RbTlCu2H4 (F-43m)
functional: PET-OMat-S (machine-learned potential)
bulk modulus: 55 GPa

hexagonal CdAl2B6 (P6/mmm, No. 191)
functional: DFT (PBEsol)
bulk modulus: 183 GPa

ZrAl6 (Fm-3m)
functional: DFT (PBEsol)
bulk modulus: 89 GPa

orthorhombic Co5Al6 (Immm, No. 71)
functional: MEAM (force field)
bulk modulus: 144 GPa

hexagonal TiZnIn (P63/mmc, No. 194)
functional: MACE-MPA-0 (machine-learned potential)
bulk modulus: 79 GPa

orthorhombic HfZr2SiO8 (Immm, No. 71)
functional: SevenNet-0+D3(BJ) (machine-learned potential)
bulk modulus: 205 GPa

hexagonal VPdGa (P63/mmc, No. 194)
functional: DFT (PBEsol)
remark: not the ground state; doubtful
bulk modulus: 183 GPa

tetragonal Ta7Cr (I4/mmm, No. 139)
functional: MACE-MPA-0 (machine-learned potential)
bulk modulus: 212 GPa